Computed values

At the DFT (PBEsol) level, Nb2HfN3 (space group I4/mmm) (using the HfZr2N3 cell parameters) (remark: doubtful) shows a free-carrier plasma energy in the c direction of 1.796 eV and a ρ0λ along c of 59.85 10⁻¹⁶ Ω m².